DFT results

r2SCAN+rVV10 run on cubic CdS(110) covered by PdHg(110) finished: closest atomic contact across the interface = 2.55 angstrom, dipole potential step across the interface = -0.35 eV
r2SCAN+rVV10 run on P63/mmc PtSb(10-10) on R-3m LiCoO2(10-14) finished: closest atomic contact across the interface = 2.55 angstrom, dipole potential step across the interface = 0.09 eV
r2SCAN+rVV10 run on TlSbTe2(10-11) covered by NbO(100) finished: closest atomic contact across the interface = 2.84 angstrom, dipole potential step across the interface = -1.53 eV
r2SCAN+rVV10 run on P4/nmm ZrSiSe(001) on C2221 Y3TaO7(010) finished: closest atomic contact across the interface = 2.04 angstrom, dipole potential step across the interface = 0.67 eV
r2SCAN+rVV10 run on P63/mmc PtSn(10-11) on F-43m AlSb(110) finished: closest atomic contact across the interface = 2.42 angstrom, dipole potential step across the interface = 0.34 eV
r2SCAN+rVV10 run on VN(100) covered by Co2FeAl(100) finished: closest atomic contact across the interface = 1.86 angstrom, contact potential difference = 0.42 eV
r2SCAN+rVV10 run on Zn2SnO4(001) [spinel (100)] covered by NbGa3(001) finished: closest atomic contact across the interface = 1.92 angstrom, dipole potential step across the interface = 0.00 eV
r2SCAN+rVV10 run on SrS(100) covered by WC(10-10) finished: closest atomic contact across the interface = 1.84 angstrom, dipole potential step across the interface = 2.04 eV
r2SCAN+rVV10 run on Fm-3m Cu(111) on P-3m1 CaZn2P2(0001) finished: closest atomic contact across the interface = 2.35 angstrom, dipole potential step across the interface = 0.72 eV
r2SCAN+rVV10 run on InSe(0001) [P-6m2] covered by Ta2N(11-2-1) finished: closest atomic contact across the interface = 2.54 angstrom, dipole potential step across the interface = -0.95 eV
r2SCAN+rVV10 run on hexagonal MoTe2(0001) covered by Ta2Si(101) finished: closest atomic contact across the interface = 2.78 angstrom, dipole potential step across the interface = -0.17 eV
r2SCAN+rVV10 run on Fm-3m Au(111) on Cmce BaB2Se6(001) finished: closest atomic contact across the interface = 2.66 angstrom, dipole potential step across the interface = 0.67 eV